Simulation summary

- GaNa₃P₂O₈ (C2/m, #12): r2SCANh calculated VBM–CBM gap 5.83 eV
- Bi₂PS (R-3m, #166): DFT (PBEsol) (remark: without LO-TO splitting) top zone-centre optical mode 222 cm⁻¹
- orthorhombic Sb2Se3 (Pnma): HSE06+D3(BJ) E_f -0.28 eV per atom; vs experimental value: formation enthalpy = -128.7 kJ/mol (298.15 K, weighted average of two determinations, calorimetry)
- Al₂GaInP₄ (P-42m, #111), +2.4% uniaxial strain along [001]: DFT (r2SCAN) volume per atom 21.8 Å^3/atom
- NbVN (P31m): DFT (r2SCAN) E_f -1.02 eV per atom
- Al₂Ag₂S₃O (Pc, #7): hybrid DFT (HSE06) mean bond length at the O site for 2-fold coordination 1.730 Å, mean bond length at the S site for 2-fold coordination 2.271 Å
- Na₂Cs₂SeTe (P4mm, #99): PET-OMAD-S (machine-learned potential) isotropic average of the lattice thermal conductivity tensor at 300 K 0.687 W m⁻¹ K⁻¹, lattice contribution to the thermal conductivity normal to the c axis at 300 K 0.797 W m⁻¹ K⁻¹, κL,c(300 K) 0.466 W m⁻¹ K⁻¹, average lattice thermal conductivity of the isotopically pure crystal at 300 K 0.688 W m⁻¹ K⁻¹
- Al₂C (P-3m1, #164): r2SCAN+D3(BJ) (remark: without LO-TO splitting) top zone-centre optical mode 618 cm⁻¹